Computed values

crystal  case  theory  remark  result
a-SiO$_2$ (4.1 OH/nm²)  band of the N-C stretch of CH2 bonded to C and N (mixed with the N-C stretch of CH3 bonded to N; the highest in wavenumber of 3 such; one mode per cell) at the reacting site before the step O-H* + O-Hf(NEtMe)3* → (O)2Hf(NEtMe)2* + HNEtMe (earlier: Hf(NEtMe)4 binds at O-H and loses NEtMe as HNEtMe), computational cell 1.5 nm² in area  rev-vdW-DF2  not checked against measurements; one small patch, and a learned potential made the glass  I$_{IR}$ per cell (E ⊥ surface) 9.8 km/mol
β-Si$_3$N$_4$(0001) with 6.0 NH$_2$/nm² and 6.0 NH/nm²  band of the antisymmetric N-C stretch of CH3 bonded to N (mixed with the rock of CH3 bonded to N; 2 modes per cell) at the reacting site after the step N-H* + HfCp(NMe2)3 → N-Hf(C5H5)(NMe2)2* + HNMe2, computational cell 1.5 nm² in area  rev-vdW-DF2  not checked against measurements; the product may have lower forms  I$_{IR}$ per cell (E ⊥ surface) 23 km/mol
hydroxylated α-Al$_2$O$_3$(0001) (15.3 bridging OH/nm²)  band of the symmetric Si-C stretch of CH3 bonded to Si (one mode per cell) at the reacting site after the step O-H* + O-SiMe2(NMe2)* → (O)2SiMe2* + HNMe2 (earlier: SiMe2(NMe2)2 binds at O-H and loses NMe2 as HNMe2), computational cell 1.4 nm² in area  PBEsol  not checked against measurements; the product may have lower forms  I$_{IR}$ per cell (E ⊥ surface) 0.0 km/mol
amorphous InGaZnO4 with 6.9 OH per nm²  band of the C-H stretch of CH bonded to two C and O (one mode per cell) at the reacting site after the step O-AlMe(OiPr)* + H2O → O-Al(OH)(OiPr)* + CH4 (earlier: AlMe2(OiPr) monomer binds at O-H and loses Me as CH4), 1.2 nm² cell  PBEsol  not checked against measurements; one small patch, and a learned potential made the glass; the product may have lower forms  I$_{IR}$ per cell (E ⊥ surface) 0.1 km/mol
bare Si(001)-2×1  band of the scissor of BH2 bonded to Si and Sn (one mode per cell) at the reacting site after the step BH3(g) → BH2* + H* (at the two atoms of one dimer (bare Si and bare Sn)), computational cell 2.4 nm² in area  PBEsol  not checked against measurements; the product may have lower forms; rough, from few k-points  in-plane IR intensity per cell (x + y) 16 km/mol